When the band of the O-H stretch of OH bonded to Si (2 modes per cell) at the reacting site before the step O-SiMe3* + [AlMe2(OiPr)]2 → O-Al2Me3(OiPr)2* + SiMe4 (earlier: SiMe3(NMe2) binds at O-H and loses NMe2 as HNMe2) on (101) surface of α-cristobalite SiO<sub>2</sub> with 4.9 Q³ silanols/nm² (cell area 1.6 nm²) is calculated with DFT (PBEsol) (remark: not checked against measurements; rough, from few k-points), the in-plane infrared intensity I<sub>x</sub> + I<sub>y</sub> per cell is 580 km/mol.